rev-vdW-DF2 with HSE06 band edges run on bixbyite lanthanum oxide, tungsten substitutional on lanthanum, on the 24d site with 6 O neighbours at a mean 2.45 Å, with the pure elements as reservoirs (remark: not checked against measurements) finished: energy of defect formation with the Fermi level at the gap centre = 3.56 eV, q minimizing the formation energy E_f(q) at E_F = E_g/2 above the VBM = 3 e
rev-vdW-DF2 with HSE06 band edges run on alpha-molybdenum ditelluride, bismuth substitutional on molybdenum, with the pure elements as reservoirs (remark: not checked against measurements) finished: energy of defect formation with the Fermi level at the gap centre = 3.40 eV, q minimizing the formation energy E_f(q) at E_F = E_g/2 above the VBM = -1 e
rev-vdW-DF2 with HSE06 band edges run on cubic Zn4SeS3 (P-43m), palladium interstitial, an ordered alloy, with the pure elements as reservoirs (remark: a lower state may be missing; not checked against measurements) finished: energy of defect formation with the Fermi level at the gap centre = 1.79 eV, q minimizing the formation energy E_f(q) at E_F = E_g/2 above the VBM = 0.00 e
r2SCAN with HSE06 band edges run on rhombohedral PZT 50/50 (R3m), selenium substitutional on oxygen, on the 9b site with 1 Ti + 1 Zr neighbours at a mean 2.05 Å, in the growth that favours it most, with chemical potentials relative to the elements of -0.32 eV for Se and -1.47 eV for O (remark: a lower state may be missing; not checked against measurements) finished: energy of defect formation with the Fermi level at the gap centre = 3.31 eV
HSE06 run on wurtzite CdS (P63mc), Se on S's site, with the pure elements as reservoirs (remark: not checked against measurements) finished: energy of defect formation with the Fermi level at the gap centre = 0.12 eV, q minimizing the formation energy E_f(q) at E_F = E_g/2 above the VBM = 0.00 e, charge-state 0 formation energy (E_F at the VB maximum) = 0.12 eV
rev-vdW-DF2 with HSE06 band edges run on cubic CdMg3Te4 (P-43m), tin substitutional on magnesium, an ordered alloy, with the pure elements as reservoirs (remark: not checked against measurements) finished: energy of defect formation with the Fermi level at the gap centre = 2.22 eV, q minimizing the formation energy E_f(q) at E_F = E_g/2 above the VBM = 0.00 e
r2SCAN with HSE06 band edges run on cubic Al3InP4 (P-43m), platinum substitutional on aluminum, an ordered alloy, with the pure elements as reservoirs (remark: not checked against measurements) finished: energy of defect formation with the Fermi level at the gap centre = 2.40 eV, q minimizing the formation energy E_f(q) at E_F = E_g/2 above the VBM = 0.00 e
HSE06 run on zinc-blende ZnS (F-43m), As on Zn's site, with the pure elements as reservoirs (remark: not checked against measurements) finished: energy of defect formation with the Fermi level at the gap centre = 3.74 eV, q minimizing the formation energy E_f(q) at E_F = E_g/2 above the VBM = 1 e, charge-state +3 formation energy (E_F at the VB maximum) = 1.50 eV, charge-state +2 formation energy (E_F at the VB maximum) = 1.67 eV, charge-state +1 formation energy (E_F at the VB maximum) = 2.05 eV, charge-state 0 formation energy (E_F at the VB maximum) = 4.05 eV
HSE06 run on tetragonal perovskite barium titanate, potassium interstitial, with the pure elements as reservoirs (remark: the perfect host is probably unstable at 0 K; a lower state may be missing; not checked against measurements) finished: energy of defect formation with the Fermi level at the gap centre = 4.81 eV, q minimizing the formation energy E_f(q) at E_F = E_g/2 above the VBM = 1 e, charge-state +1 formation energy (E_F at the VB maximum) = 3.14 eV
HSE06 run on 2H-molybdenum diselenide, bismuth substitutional on selenium, with the pure elements as reservoirs (remark: not checked against measurements) finished: energy of defect formation with the Fermi level at the gap centre = 1.93 eV, q minimizing the formation energy E_f(q) at E_F = E_g/2 above the VBM = -1 e, charge-state 0 formation energy (E_F at the VB maximum) = 2.41 eV, charge-state -1 formation energy (E_F at the VB maximum) = 2.63 eV
rev-vdW-DF2 with HSE06 band edges run on ferroelectric strontium bismuth tantalate, boron substitutional on oxygen, on the 8b site with 1 Ta neighbours at a mean 1.89 Å, with the pure elements as reservoirs (remark: an unsure finite-size correction; a lower state may be missing; not checked against measurements) finished: energy of defect formation with the Fermi level at the gap centre = -1.74 eV, q minimizing the formation energy E_f(q) at E_F = E_g/2 above the VBM = 5 e
rev-vdW-DF2 with HSE06 band edges run on rock-salt lead selenide (Fm-3m), arsenic interstitial, with the pure elements as reservoirs (remark: a lower state may be missing; not checked against measurements) finished: energy of defect formation with the Fermi level at the gap centre = 2.40 eV, q minimizing the formation energy E_f(q) at E_F = E_g/2 above the VBM = 1 e
HSE06 run on tetragonal zirconia (P42/nmc), boron substitutional on oxygen, with the pure elements as reservoirs (remark: an unsure finite-size correction; not checked against measurements) finished: energy of defect formation with the Fermi level at the gap centre = -0.20 eV
r2SCAN with HSE06 band edges run on cubic dysprosium oxide, scandium substitutional on dysprosium, on the 8a site with 6 O neighbours at a mean 2.28 Å, with the pure elements as reservoirs (remark: the guest's 4f shell is frozen; not checked against measurements) finished: energy of defect formation with the Fermi level at the gap centre = 0.14 eV, q minimizing the formation energy E_f(q) at E_F = E_g/2 above the VBM = 0.00 e
HSE06 run on luzonite Ga3AlAs4 (P-43m), Sr on Al's site, an ordered alloy, with the pure elements as reservoirs (remark: a lower state may be missing; not checked against measurements) finished: energy of defect formation with the Fermi level at the gap centre = 1.58 eV, q minimizing the formation energy E_f(q) at E_F = E_g/2 above the VBM = -1 e, charge-state 0 formation energy (E_F at the VB maximum) = 1.97 eV, charge-state -1 formation energy (E_F at the VB maximum) = 2.42 eV
r2SCAN+rVV10 with HSE06 band edges run on rhombohedral molybdenum disulfide, bromine substitutional on sulfur, on the 3a site with 3 Mo neighbours at a mean 2.40 Å, with the pure elements as reservoirs (remark: not checked against measurements) finished: energy of defect formation with the Fermi level at the gap centre = 1.51 eV, q minimizing the formation energy E_f(q) at E_F = E_g/2 above the VBM = 1 e